crystal & case & method & remark & isotropic hyperfine coupling constant of ¹⁷⁷Hf [MHz] & ¹⁷⁷Hf anisotropic hyperfine parameter b (A∥ = a + 2b) [MHz] \\
\hline
m-hafnium(IV) oxide & Hf self-interstitial, charge -1, spin 1/2, about C1 symmetry, nucleus: Hf with 7 O at 2.04 to 2.25 Å, 5.16 Å from the atom with the most spin & r2SCAN on HSE06 geometries & hardly checked against measurements for such a metal; the orbital term is left out, and may be large; the isotropic part lacks core polarization & 19.4 & 0.41 \\